Computed values

We ran HSE06 on Ge dangling bond with two Ge and one O back bonds near the Ge(001)/SiO2 interface (Ge side of interface 1, d = 0.6 Å) (remark: one site in one model; a metastable level; this method failed its lab check on Si and SiC) and found that its thermodynamic transition level (+1/0), energy below the conduction band minimum of Ge is 0.53 eV, its (+1/0) charge transition level above the VBM of amorphous SiO2 is 3.52 eV, its E_c − E(+1/0), amorphous SiO2 is 3.95 eV and its thermodynamic transition level (0/-1), energy below the conduction band minimum of Ge is 0.63 eV.